Simulation summary

1. aluminium nitride (space group P6₃mc), ordered substitutional alloy with Ga occupying 1/8 of the Al sites, wurtzite phase, neutral Al₇GaN₈ cell with P3m1 symmetry, under uniaxial tensile stress in the [0001] direction: RPBE true tensile stress at 1% strain 3.20 GPa, true tensile stress at 2.5% strain 8.06 GPa, true tensile stress at 5% strain 16.0 GPa, true tensile stress at 7.5% strain 23.3 GPa, true tensile stress at 10% strain 29.3 GPa, true tensile stress at 12.5% strain 33.2 GPa